Simulation summary

## Ga2SeTe2 (Cc), (010) surface, 7.0 Å film
HSE06 hybrid DFT results
ionization energy: 5.05 eV

## YInO3 (Pnma), (001) surface, 10.9 Å film
HSE06 hybrid DFT results
ionization energy: 6.46 eV

## (100)-oriented tetragonal HgTe3Zn2 surface (No. 119), 8.8 Å slab
HSE06 hybrid DFT results
ionization energy: 5.52 eV

## (010)-oriented monoclinic Al2O3 surface (No. 14), 6.0 Å slab
HSE06 hybrid DFT results
ionization energy: 8.68 eV

## (010)-oriented monoclinic Al2AsB2N3 surface (No. 8), 5.3 Å slab
optB88-vdW results
ionization energy: 5.53 eV

## KLi2As (Pmmn), (100) surface, 8.9 Å film
TASK results
ionization energy: 3.31 eV

## Pb2SSe (I41/amd), (110) surface, 8.5 Å film
TASK results
ionization energy: 4.66 eV

## Ga4N3P, slab cut parallel to the (11-20) plane, ~8 Å thick, indexed on the ordered crystal's axes
DFT (PBEsol) results
ionization energy: 4.87 eV